Formula & Space group & System & Theory & Remark & Result \\
\hline
protonolysis reaction Hf(CH3O)2(OH)2(g) + H2O(g) → Hf(CH3O)(OH)3(g) + CH3OH(g) & - & - & PBE0-D3(BJ)//ωB97X-D3(BJ) & the same calculation in ωB97M-V missed its lab check on transition metals' reaction enthalpies & reaction enthalpy at 298 K 9.7 kJ/mol \\
AlMe2(OiPr) adsorbed on GaN(0001), with NH2 on three in four of the top Ga atoms and NH3 on the rest & - & associative (non-dissociative) adsorption at 0.95 nm⁻² & ωB97M-V//r²SCAN+rVV10 & not checked against measurements; the slab has an unscreened polarization field; counts from the monomer, though the vapour can be largely dimers & adsorption energy (negative if bound) -1.51 eV \\
a single Nb adatom on monolayer WSe2 & - & - & DFT-PBEsol & the same calculation in r2SCAN+rVV10 missed its lab check on metal adatoms; a closer site of lower spin may have been missed; the adatom is metastable, as it's lower once it enters or rearranges the surface & adsorption energy from the free atom (negative if bound) -2.249 eV \\
orthorhombic HfO2 & No. 29 & magnesium–hydrogen defect pair (Mg(Hf)–H(i)), charge 0, spin 1/2, about C1 symmetry, nucleus: O with 1 Mg at 2.10 Å and 2 Hf at 2.24 to 2.27 Å, with the most spin & hybrid DFT (HSE06) & this charge is never the stable one; the electron may be partly the host's own & principal ¹⁷O hyperfine value (smallest in size) 78.1 MHz; principal ¹⁷O hyperfine value (middle in size) 79.5 MHz; principal ¹⁷O hyperfine value (largest in size) -300 MHz; core-polarization part of the isotropic ¹⁷O hyperfine coupling 107 MHz \\
Ge(100)-(2×1):Cl with one Cl on each dimer atom & - & etch step (*Ge)2(*GeCl)GeCl + Br(g) → (*Ge)2GeBrCl + *GeCl• (Br• breaking the Ge-Ge dimer bond), 1.28 nm² slab cell & RPBE//r²SCAN+rVV10 & not checked against measurements; without the halogen atom's spin-orbit coupling & adsorption energy before reaction (negative if bound) 0.28 eV; reaction energy (from the separated reactants to the product) -0.45 eV \\
polar orthorhombic ZrO2 with Sn substituting for 6.25% of the cations & - & ε = -2% (biaxial), (111) film, Zr30Sn2O64 SQS supercell, uniform P reversal, spacer and polar layers trading places & r²SCAN+rVV10 & this method missed its lab check; real films switch at far lower fields & intrinsic coercive field from the path's steepest slope (forward) 8.5 MV/cm; intrinsic coercive field from the path's steepest slope (backward) 8.5 MV/cm \\
a-InGaO (In:Ga = 1:1) & - & Ga atom (with a share of the trapped electrons; neighbours O at 1.85, 1.89 and 1.96 Å; nearest metal In at 2.63 Å; 1.43 Å from the defect) at an O vacancy (charge 0; the missing O was bonded to 1 In and 2 Ga; nearest metals Ga at 1.4 Å, In at 1.9 Å, Ga at 2.2 Å, In at 3.6 Å and Ga at 3.7 Å) & LAK ΔSCF on r²SCAN geometries & not checked against measurements; a learned potential made the glass & core-level Ga 2p binding-energy shift (relative to its element's mean in the defect-free film) -0.38 eV \\
the reaction Si2H6* → SiH3SiH2* + H* on Si-terminated tetragonal WSi2(112) precovered with 6.4 Br per nm² & - & 1.24 nm² cell & harmonic transition-state theory on r²SCAN+rVV10//rev-vdW-DF2 & the same calculation in rev-vdW-DF2 missed its lab check on clean surfaces' barriers; the layer has a lower arrangement that the search missed; the saddle has no imaginary mode on a rigid slab; the surface itself rearranges; the saddle is mainly another motion than the bond's breaking & log10 of the reaction probability per collision from the gas (300 °C, if the layer doesn't block it) -9.9 \\
an O vacancy near the interface of Al2SiO5 on GaN(0001) & - & 4.8 Å into the amorphous Al2SiO5 from interface 2, the N face, (000-1), of GaN against Al2SiO5, at a site bonded to 3 Al & HISS & one site in one model; includes a wider rearrangement of the stack; not converged with the cell's size; a lower structure may be missing; the same calculation in HSE06 missed its lab check & effective correlation energy U (charge +1) -1.93 eV \\
luzonite Ga3AlAs4 & P-43m & Co on Ga's site, an ordered alloy & hybrid DFT (HSE06) & a further charge may be stable; this method missed its lab check & highest stable charge 0.00 e; lowest stable charge -1 e \\
Ge (Fd-3m) with Se on 0.781% of the Ge sites (3.4×10²⁰ cm⁻³) & - & periodic array of neutral dopants, at the undoped r2SCAN lattice, no spin-orbit coupling, conduction band edge taken at L & DFT (r2SCAN) & not checked against measurements; its carriers are neither clearly free nor bound & shift of the valence band edge on doping (aligned at the host's cores) -0.052 eV; spectral weight kept by the valence band edge 97 %; share of the valence band edge on Se 0.9 %; shift of the conduction band edge on doping (aligned at the host's cores) -0.077 eV; spectral weight kept by the conduction band edge 90 %; share of the conduction band edge on Se 1.2 % \\
MgZnSe2 & P-4m2 & Mn on Mg's site, an ordered alloy & r²SCAN+rVV10 with HSE06 band edges & less sure for a partly filled d or f shell; the host's gap may be too narrow; this method missed its lab check & transition level above valence band (+1/0) 0.34 eV; transition level below conduction band (+1/0) 2.60 eV \\
one additional Rh atom in an H-free amorphous SiOC network with 9% C & - & ensemble mean over amorphous models, lowest-energy site in each & r²SCAN+rVV10 on r²SCAN geometries & not checked against measurements; the glass is a bond-switching model; inside a band & transition level above valence band (+3/+2) -0.52 eV \\
hexagonal Re & No. 194 & free-standing 0.22 nm thick (0001) film, 1 atom thick, at 300 K, current in the [11-20] direction & PBEsol on rescaled r²SCAN geometries & not checked against measurements; the relaxation wasn't fully converged & ballistic conductance per width 10.6 G₀/nm; ballistic conductance per cross-sectional area 3.69 ×10¹⁵ S/m²; ratio to the bulk's ballistic conductance per area 3.20; ratio to the bulk's conductivity (at the same constant relaxation time) 4.31; share of the ballistic conductance in the majority spin channel 50 % \\
wurtzite AlN & P63mc & Ge on Al's site next to O on N's site, charge +1, spin 1/2, about Cs symmetry, nucleus: N with 1 Ge at 1.89 Å and 3 Al at 1.90 to 1.93 Å, 1.89 Å from the atom with the most spin, mean of 2 alike & hybrid DFT (HSE06) & this charge is never the stable one & principal ¹⁴N hyperfine value (smallest in size) 20.0 MHz; principal ¹⁴N hyperfine value (middle in size) 20.1 MHz; principal ¹⁴N hyperfine value (largest in size) 33.2 MHz; core-polarization part of the isotropic ¹⁴N hyperfine coupling -3.79 MHz \\
Ti impurity at the coincidence-matched Ru(0001)/bilayer-graphene heterointerface & - & solute density one per 0.82 nm², 13:16 coincidence cell, 13.9° rotation, graphene strained by -1% and -1% & RPBE+D4 & the same calculation in r2SCAN missed its lab check; an idealized interface, with no sites tried inside the graphene; its dispersion energy is unsure; its electronic state is unsure & Rice-Wang change in the work of separation per solute atom (negative if embrittling) (solute on the Ru fracture surface) -0.06 eV \\
V-doped rutile TiO2 (4 V on Ti sites and 1 Ti vacancy per 12 formula units) & - & lowest in energy of the configurations sampled, zero-stress P1 structure, undistorted rutile axes a ≤ b, monodomain at 0 K with strain held fixed & DFT (LDA) & the same calculation in r2SCAN+rVV10 missed its lab check; the cell is polar, so this may be a frozen ferroelectric's response; undoped rutile TiO2 comes out much too soft & mean static permittivity 103; static permittivity along a 86.2; static permittivity along b 96.8; static permittivity along c 125 \\
H adatom on the mixed Ru/Si-terminated (110) surface of CsCl-type RuSi with 6.2 N per nm² preadsorbed & - & slab cell with a surface area of 0.97 nm² & rev-vdW-DF2 & the surface itself rearranges & shortest bond from adsorbate H to surface Ru 1.65 Å \\
reaction of adsorbed Ir(CH2CHCH2)3 with adsorbed O to give adsorbed Ir(CH2CHCH2)2(CH2CHCH) and adsorbed OH on Ir(111) pre-covered with 7.4 O atoms per nm² & - & slab cell with a surface area of 1.61 nm² & rev-vdW-DF2 & this method missed its lab check on clean surfaces' barriers; the barrier may be far too high, as the path may not begin at the reactant's lowest pose & activation barrier from the separately adsorbed reactants 1.38 eV \\
aqueous cleavage of the Si-O bond of Si(OH)2-O in the ring Si(OH)2O(SiH2O)2 (a cluster model of strained SiO2) by HO2⁻ (keeping its O-O bond) & - & 3 additional explicit water molecules, 1 M etchant, associative mechanism & ωB97M-V/SMD//B3LYP-D4 & this method missed its lab check & electronic energy of the reactant complex relative to the separated reactants -85.6 kJ/mol; electronic energy of the first transition state relative to the separated reactants (Si-O forms) -45.8 kJ/mol; electronic energy of the intermediate relative to the separated reactants (adduct) -74.4 kJ/mol; electronic energy of the second transition state relative to the separated reactants (Si-O breaks) -36.3 kJ/mol; electronic energy of the product complex relative to the separated reactants -77.2 kJ/mol \\
interstitial hydrogen just below the silicon-terminated (021) surface of ZrSi2 & - & b > a > c, H at 1.6 atoms nm⁻², most stable shallow subsurface site (≤ 2.58 Å) & rev-vdW-DF2 & - & height of H above the clean surface's top atoms -1.35 Å; distance from H to the nearest Si 1.67 Å; distance from H to the nearest Zr 2.07 Å; Bader charge of H -0.63 e \\
hydrogen-free diamond(100) (2×1) symmetric-dimer surface & - & N atom (bonded to 2 C) of intact adsorbed pyridine, areal coverage of 0.99 per square nanometer & PBEsol ΔSCF on r²SCAN+rVV10 geometries & less sure, as electrons probably drifted into a level that the hole pulls down & core-level N 1s binding energy (from the vacuum level of the adsorbate-free surface, calibrated to one measured line) 403.86 eV \\
a-InZnO (In:Zn = 2:1) & - & Zn atom (bonded to 4 O at 1.98 to 2.12 Å), quenched, defect-free, sample ID 6 & LAK on r²SCAN geometries & such values missed their lab check; a learned potential made the glass & quadrupole coupling C_Q of ⁶⁷Zn -17.6 MHz \\
sublimation 1/4 Zn4(C5H9O)4(Et)4(s) → ZnC7H14O(g) (C5H9O has SMILES [O-]CC1CCC1) & - & molecular crystal, space group I41/a, Z = 2 in the primitive cell & r²SCAN-D4//rev-vdW-DF2 & the same calculation in rev-vdW-DF2 missed its lab check on differences between like compounds & static sublimation energy (no vibrations) 169.6 kJ/mol; sublimation enthalpy at 298 K 165.0 kJ/mol \\